- amorphous InGaZnO4 containing an Cl_i defect, at a site where it rests at charge -1 as a chloride ion, with Cl bonded to Zn at 2.35 Å, Ga at 2.58 Å, In at 2.93 Å, In at 2.98 Å, Fermi level at the conduction band minimum, against ½Cl2: DFT-r2SCAN (remark: a learned potential made the glass; not checked against measurements; one site in one model) formation energy (charge -1) -0.39 eV
- SiH3 adsorbed on Mo(110): rev-vdW-DF2 (remark: this method missed its lab check) formation energy (against SiH4(g) and H2(g)) -2.11 eV
- Ti(N(CH3)2)2(NH3)Cp adsorbed on N/Ti-terminated TiN(100): r2SCAN+rVV10//rev-vdW-DF2 (remark: the same calculation in rev-vdW-DF2 missed its lab check) formation energy (against Ti(s), CH4(g), NH3(g) and H2(g)) 6.61 eV
- Ru(10-11) surface vacancy (hcp phase), in a larger cell of 144 sites, ideal cut, lowest-energy termination: DFT-PBEsol (remark: not checked against measurements) formation energy (against the bulk) 1.27 eV
- cyclo[C(CH2CH3)CH2CH2CH2CH2]* on Si-terminated NiSi2(111): rev-vdW-DF2 (remark: this method missed its lab check) formation energy (against CH4(g) and H2(g)) 4.14 eV
- H(ads) on Rh(111) with 1.9 C5H4Et(ads) per nm² already present, in-plane cell area 1.57 nm²: optB88-vdW//rev-vdW-DF2 (remark: the same calculation in rev-vdW-DF2 missed its lab check on clean surfaces) formation energy (against H2(g)) -0.42 eV
- self-trapped-hole peroxide state (q = +2) in a-In-Ga-Zn-O with In:Ga:Zn = 10:1:1, within a few Å of an O atom contributing to the VBM, initially threefold coordinated by In (2.04, 2.06, 2.11 Å), electron chemical potential at the CBM, perfect film as reference: DFT-r2SCAN (remark: a learned potential made the glass; not checked against measurements, and a related check on crystals missed; one site in one model) formation energy (charge +2) 1.79 eV
- a-In-Zn-O (In:Zn = 2:1) containing an O_i defect, where, in charge state 0, a peroxide bond joins an O bound to Zn (2.08 Å) and In (2.18, 2.44 Å) with an O bound to In (2.26, 2.27 Å), EF at the conduction band bottom, referenced to half the energy of O2: DFT-HSE06 (remark: a learned potential made the glass; not checked against measurements, and a related check on crystals missed; one site in one model) formation energy (charge 0) 1.20 eV